Simulation summary

[DFT (LDA)] Hf3NbO8 (space group P-4m2): formation energy = -3.68 eV/atom